At the TM level, AlB2-type HfB₂ (+1.5% uniaxial strain along [11-20]) shows a density of states within about 0.2 eV of the Fermi level of 0.096 states/eV per atom, an energy relative to the unstrained cell of 3.939 meV/atom and a uniaxial stress, positive in tension of 8.646 GPa.

At the AM05 level, PtVO₄ (space group I4₁md) (remark: not the ground state) shows a magnetic moment of 0.00 μB per atom.

At the vdW-DF-cx level, Sc₂SSe₂ (space group Immm) (+3% biaxial strain in the (001) plane, other dimensions held) shows a theoretical band gap of 0.69 eV.

According to HISS+SOC, cubic double perovskite TaAlSr₂O₆ has a theoretical band gap of 5.94 eV.

According to DFT-r2SCAN, InPd₃ (space group Pm3̄m) (remark: without LO-TO splitting) has a highest zone-center phonon of 196 cm⁻¹.

At the DFT-HSE06 level, ZnN6 (space group C2) (-2.4% biaxial strain in the (001) plane) shows a theoretical smallest direct gap of 4.790 eV.

According to WC, ordered Mg₀.₅Cd₀.₂₅Hg₀.₂₅Te (space group P3m1) has a volume of 34.6 Å³ per atom.

At the LC-ωPBE level, Sn6STe5 (space group P-3m1) (at 2 GPa) shows a theoretical band gap of 3.32 eV.

At the DFT-PBEsol level, SnCdLi₂Te₂Se₂ (space group Fmm2) shows a volume of 28.5 Å³ per atom.

At the DFT-PBEsol level, CdAs2 (space group I4122) shows a theoretical band gap of 0.26 eV. Measurements on CdAs2 (I4122) find a band gap of 1.0 eV (tetragonal).

According to DFT-r2SCAN, MgSeO₄ (space group I4̄) (+1.5% biaxial strain in the (001) plane, other dimensions held) has a theoretical band gap of 4.99 eV.

According to SCAN+rVV10, Rh₂Ru (space group Immm) has a volume of 13.4 Å³ per atom.